Simulation summary

formula & space group & system & functional & remark & result \\
\hline
SnHfSSe$_3$ & P3m1, no. 156 & biaxial ε$_∥$ = +2%, (0001) plane & r2SCAN+D3(BJ) & - & computed band gap 0.76 eV \\
Zr$_2$YNaO$_6$ & Amm2, no. 38 & Amm2 symmetry before relaxation & GGA-PBE & - & lattice constant a 8.283 Å; lattice constant b 5.741 Å; lattice constant c 5.999 Å; density 4.544 g/cm³; mean distance to the nearest neighbour 2.091 Å; shortest distance from Zr to another atom 2.022 Å \\
ordered Si$_{0.5}$Sn$_{0.5}$ & P6$_3$/mmc, no. 194 & - & GGA-PBE & doubtful: it includes the strain energy of another functional's geometry & energy relative to the Pmma structure 230.8 meV/atom \\
AlYN$_2$ & C2/m, no. 12 & - & PET-OMAD-S (machine-learned potential) & - & shear modulus (Hill average) 57.41 GPa; Young's modulus (Hill average) 150.1 GPa; Poisson's ratio (Hill average) 0.307; longitudinal speed of sound in a polycrystal 6.891 km/s; transverse speed of sound in a polycrystal 3.635 km/s; elastic Debye temperature 505.1 K \\
MoGeSi & Cmmm, no. 65 & +2.4% [001] uniaxial strain & optB88-vdW & doubtful & density of states within about 0.2 eV of the Fermi level 0.139 states/eV per atom \\
NiPt$_2$Fe & P4/mmm, no. 123 & - & MACE-MPA-0 (machine-learned potential) & - & formation energy -0.21 eV/atom \\
MoW$_2$VSi$_8$ & P2/m, no. 10 & - & PET-MAD-S 1.6 (machine-learned potential) & - & bulk modulus 194 GPa \\
NbW$_2$VS$_8$ & Pmm2, no. 25 & biaxial ε$_∥$ = +1.6%, (010) plane & optB88-vdW & - & density of states within about 0.4 eV of the Fermi level 0.347 states/eV per atom; spin polarisation near the Fermi level -11.30 %; largest spin moment on one atom 0.667 μB \\
Ni$_3$CoSi$_4$ & R3, no. 146 & [0001]–[11$\bar{2}$0] shear strain: +2.25% & DFT-LDA & - & density of states within about 0.2 eV of the Fermi level 0.263 states/eV per atom; energy relative to the unstrained cell 1.437 meV/atom; shear stress 1.838 GPa \\
MnPtSn & P42/mmc & - & MACE-MPA-0 (machine-learned potential) & - & elastic constant C44 32.28 GPa; Poisson's ratio (Hill average) 0.369; longitudinal speed of sound in a polycrystal 3.961 km/s; transverse speed of sound in a polycrystal 1.802 km/s; elastic Debye temperature 220.8 K \\
Zn3SSeTe & P3m1 & - & HSE06@PBE & - & computed band gap 1.10 eV \\
Co$_2$Ag & P$\bar{3}$m1, no. 164 & lattice parameters set to RhCo$_2$ values & GGA-PBE & - & density of states within about 0.2 eV of the Fermi level 0.691 states/eV per atom; mean Fermi velocity 4.110 10⁵ m/s; spin polarisation near the Fermi level -56.23 %; largest spin moment on one atom 1.665 μB \\